Simulation summary

| Crystal | System | Theory | Remark | log10 r (r in s⁻¹ per free site), from the gas phase at 1 Torr and 100 °C | log10 r (r in s⁻¹ per free site), from the gas phase at 1 Torr and 200 °C | log10 r (r in s⁻¹ per free site), from the gas phase at 1 Torr and 300 °C | log10 r (r in s⁻¹ per free site), from the gas phase at 1 Torr and 400 °C | log10(k/s⁻¹) from the adsorbed state at 100 °C | log10(k/s⁻¹) from the adsorbed state at 200 °C |
|---|---|---|---|---|---|---|---|---|---|
| hydroxylated α-cristobalite SiO2(101) with 4.9 single silanols per nm² | reaction O-SiH3* + H2O → O-SiH2(OH)* + H2 (co-reactant's ligand exchange; following O-H* + SiH3(NiPr2) → O-SiH3* + HNiPr2; the grafted Si is bonded to one O of the surface), 1.63 nm² cell | transition-state theory on HSE06-D3(BJ)//r2SCAN+rVV10 | r2SCAN+rVV10 missed its lab check on barriers | -8.0 | -6.4 | -5.4 | -4.7 | -5.5 | -2.2 |